First-principles data

Within RPBE, AgAl₃ (111) [Pm3̄m] (film 4.7 angstroms in thickness) (remark: doubtful) is found to have an electronic density of states near the Fermi level (within about 0.2 eV) of 0.677 states/eV per atom.
Within rev-vdW-DF2, the (11-20) surface of Re3N [P-6m2] (7.0 Å film) is found to have an electronic density of states near the Fermi level (within about 0.2 eV) of 0.773 states/eV per atom.
The (001) surface of Hf2NbN3 [Immm] (9.5 Å film) was studied in DFT (PBEsol), where its electronic density of states near the Fermi level (within about 0.2 eV) equals 0.499 states/eV per atom.
C₂NbTa (112̄0) [P6̄m2] (film 9.2 angstroms in thickness) was studied in r2SCAN meta-GGA, where its electronic density of states near the Fermi level (within about 0.2 eV) equals 0.311 states/eV per atom.
Within DFT (PBE), the (100) surface of Cu5Al [C2/m] (6.3 Å film) (remark: doubtful) is found to have an electronic density of states near the Fermi level (within about 0.2 eV) of 0.322 states/eV per atom.
A nanosheet of MoS₄Ta [Pm] (1 layer thick) was studied in DFT-LDA, where its electronic density of states near the Fermi level (within about 0.2 eV) equals 0.486 states/eV per atom.
The (111) surface of Fe3Ge [Pm-3m] (8.3 Å film) was studied in DFT (PBE), where its electronic density of states near the Fermi level (within about 0.2 eV) equals 0.659 states/eV per atom, its spin polarization around the Fermi energy equals -50.97 % and its maximum local spin moment equals 2.312 μB.
Within SCAN, hcp Cu (0001) [P6₃/mmc] (film 8.3 angstroms in thickness) is found to have an electronic density of states near the Fermi level (within about 0.2 eV) of 0.343 states/eV per atom.
Within DFT (PBEsol), NiPdSi₂ (100) [P2₁] (film 13.4 angstroms in thickness) is found to have an electronic density of states near the Fermi level (within about 0.2 eV) of 0.393 states/eV per atom.
Within DFT (PBEsol), L21 AgAuZn₂ (110) (film 4.4 angstroms in thickness) is found to have an electronic density of states near the Fermi level (within about 0.2 eV) of 0.535 states/eV per atom.
Within DFT (PBEsol), GeSiTi₂ [C2/m] is found to have an electronic density of states near the Fermi level (within about 0.2 eV) of 0.513 states/eV per atom.
Ga₂LaNi (100) [Cmmm] (film 8.5 angstroms in thickness) was studied in DFT (PBE), where its electronic density of states near the Fermi level (within about 0.2 eV) equals 0.979 states/eV per atom.
Within DFT (PBE), WC-type MoP (112̄0) (film 11.2 angstroms in thickness) is found to have an electronic density of states near the Fermi level (within about 0.2 eV) of 0.724 states/eV per atom.
Within DFT (PBEsol), the (111) surface of Rb2SbCl6 [Fm-3m] (5.8 Å film) is found to have an electronic density of states near the Fermi level (within about 0.2 eV) of 0.354 states/eV per atom.
rock-salt HfN (001) (film 6.8 angstroms in thickness) was studied in r2SCAN meta-GGA, where its electronic density of states near the Fermi level (within about 0.2 eV) equals 0.303 states/eV per atom.
Within DFT (PBEsol), Al₃Ni [P2₁/m] is found to have an electronic density of states near the Fermi level (within about 0.2 eV) of 0.391 states/eV per atom.
A nanosheet of SSeV [P3m1] (2-layer slab) was studied in PBE+D3(BJ), where its electronic density of states near the Fermi level (within about 0.2 eV) equals 0.818 states/eV per atom.
AgMg₂Sn₂ [I4₁/amd] was studied in DFT (PBEsol), where its electronic density of states near the Fermi level (within about 0.2 eV) equals 0.417 states/eV per atom.
Within DFT (PBEsol), β-MoNi₄ (001) (film 7.0 angstroms in thickness) is found to have an electronic density of states near the Fermi level (within about 0.2 eV) of 1.004 states/eV per atom.
AuCuSn₈ (010) [C222] (film 17.7 angstroms in thickness) was studied in PBE+rVV10L, where its electronic density of states near the Fermi level (within about 0.2 eV) equals 0.513 states/eV per atom.
AlCu (010) [P2₁/m] (film 5.4 angstroms in thickness) was studied in DFT (PBEsol) (remark: doubtful), where its electronic density of states near the Fermi level (within about 0.2 eV) equals 0.419 states/eV per atom.
A thin film exposing the (100) face of AgAlCu (thickness ~8 Å, Ir replacing the outermost Ag atoms) was studied in DFT-LDA, where its electronic density of states near the Fermi level (within about 0.2 eV) equals 0.423 states/eV per atom.
AgAl₂Cu (100) [Imm2] (film 7.3 angstroms in thickness) was studied in PW91 (remark: doubtful), where its electronic density of states near the Fermi level (within about 0.2 eV) equals 0.237 states/eV per atom.
CoRh (112̄0) [R3̄m] (film 6.6 angstroms in thickness) was studied in AM05, where its electronic density of states near the Fermi level (within about 0.2 eV) equals 1.506 states/eV per atom, its spin polarization around the Fermi energy equals -31.25 % and its maximum local spin moment equals 2.016 μB.
Al₂NbRu₃ (010) [Cmmm] (film 12.7 angstroms in thickness) was studied in DFT (PBEsol), where its electronic density of states near the Fermi level (within about 0.2 eV) equals 0.460 states/eV per atom.
dhcp Pd (0001) [P6₃/mmc] (film 4.5 angstroms in thickness) was studied in optB88-vdW, where its electronic density of states near the Fermi level (within about 0.2 eV) equals 2.451 states/eV per atom.
The (010) surface of monoclinic NbTe2 [C2/m] (7.2 Å film) was studied in DFT (PBE), where its electronic density of states near the Fermi level (within about 0.2 eV) equals 0.473 states/eV per atom.
Within PBE+D3(BJ), ClZr [R3̄m] (remark: doubtful) is found to have an electronic density of states near the Fermi level (within about 0.2 eV) of 0.240 states/eV per atom.
A (10-11) film of Ni3S2 (about 8 Å thick, with V for the outermost Ni) was studied in DFT (PBEsol), where its electronic density of states near the Fermi level (within about 0.2 eV) equals 0.846 states/eV per atom, its spin polarization around the Fermi energy equals 48.41 % and its maximum local spin moment equals 2.027 μB.
Within r2SCAN meta-GGA, CuBr2 [C2/m] is found to have an electronic density of states near the Fermi level (within about 0.2 eV) of 0.674 states/eV per atom and a mean carrier speed at the Fermi energy of 3.473 10⁵ m/s.
Within rVV10, a nanosheet of HfSe₄Ti [C2/m] (1 layer thick) is found to have an electronic density of states near the Fermi level (within about 0.2 eV) of 0.222 states/eV per atom.
Within DFT (PBEsol), MgNi₂Sn (110) [Fm3̄m] (film 10.8 angstroms in thickness) is found to have an electronic density of states near the Fermi level (within about 0.2 eV) of 0.553 states/eV per atom.